Simulation summary

[r²SCAN-L] Fe4LuB [P6/mmm, no. 191]: density of electronic states g(E) within roughly 0.4 eV on either side of the Fermi level = 0.623 states/eV per atom, spin polarisation in the vicinity of the Fermi level = -27.48 %, highest spin magnetic moment among all atomic sites = 2.446 μB
[r2SCAN] Sc5IrZn4 [P4/mmm], Mg substituting for Sc (site 1 of 3), 1 in 20: density of electronic states g(E) within roughly 0.4 eV on either side of the Fermi level = 0.607 states/eV per atom
[HSE06] Fe5PtPd4 [P4/mmm], Li substituting for Pd (site 1 of 2), 25% Li: density of electronic states g(E) within roughly 0.4 eV on either side of the Fermi level = 0.452 states/eV per atom, spin polarisation in the vicinity of the Fermi level = -52.06 %, M_tot per cell = 17.65 μB, highest spin magnetic moment among all atomic sites = 3.507 μB
[SG4] Ti3WAl2 [P4/mmm], neutral Ti-on-W antisite, 24-atom cell: density of electronic states g(E) within roughly 0.4 eV on either side of the Fermi level = 0.834 states/eV per atom
[PBEsol] Hf2FeIr2CoGa2 [P-4m2] (remark: doubtful): density of electronic states g(E) within roughly 0.4 eV on either side of the Fermi level = 0.427 states/eV per atom, spin polarisation in the vicinity of the Fermi level = 2.25 %
[PBEsol] ordered Sr0.25Ca0.75Zn2 [P3m1, no. 156], neutral interstitial H atom, 36-atom host supercell: density of electronic states g(E) within roughly 0.4 eV on either side of the Fermi level = 0.450 states/eV per atom
[r²SCAN+SOC] ordered TiPdIn0.5Ga0.5 [P-6m2, no. 187], neutral antisite Ga on the In sublattice, 36-atom host supercell: density of electronic states g(E) within roughly 0.4 eV on either side of the Fermi level = 0.689 states/eV per atom
[SOGGA] MnPd8 [I4/mmm], neutral C interstitial, 27-atom cell: density of electronic states g(E) within roughly 0.4 eV on either side of the Fermi level = 1.075 states/eV per atom, spin polarisation in the vicinity of the Fermi level = 12.39 %, M_tot per cell = 14.41 μB, highest spin magnetic moment among all atomic sites = 3.798 μB